Computed values

[HSE06 + one-dimensional multiphonon theory] 4H-carborundum [P63mc], complex formed by vanadium replacing Si and a C vacancy defect, hexagonal (h) C site and quasicubic (k) Si site, spin moment 0 μB (q = -1) and 1 μB (q = -2), metastable at q = -1 (remark: may be a broken-symmetry spin state; a lower electronic state was found; such values missed their lab check badly, and real capture can be far faster): direct multiphonon capture cross-section at 300 K (electron capture at charge -1) = 5.5e-19 cm², direct multiphonon capture cross-section at 150 K (electron capture at charge -1) = 1e-19 cm², direct multiphonon capture cross-section at 450 K (electron capture at charge -1) = 1.5e-18 cm², direct multiphonon capture coefficient at 300 K (electron capture at charge -1) = 1.1e-11 cm³/s, activation energy of the capture cross-section near 300 K (electron capture at charge -1) = 0.06 eV
[HISS + one-dimensional multiphonon theory with HSE06 coupling] Si (elemental silicon), Au_Si–Ga_Si, net spin moment: 1 μB for charge -1, 0 μB for charge -2 (remark: such values missed their lab check badly, and real capture can be far faster): direct multiphonon capture cross-section at 300 K (electron capture at charge -1) = 3e-17 cm²
[HSE06 + one-dimensional multiphonon theory] hexagonal La2O3 [P-3m1], C on O's site, net spin 2 μB at charge 0 and 1 μB at charge -1 (remark: the carrier changes its orbital on the way; such values missed their lab check badly, and real capture can be far faster): direct multiphonon capture cross-section at 300 K (electron capture at charge 0) = 2.2e-24 cm², direct multiphonon capture cross-section at 450 K (electron capture at charge 0) = 5e-23 cm², direct multiphonon capture coefficient at 300 K (electron capture at charge 0) = 2.5e-17 cm³/s, activation energy of the capture cross-section near 300 K (electron capture at charge 0) = 0.18 eV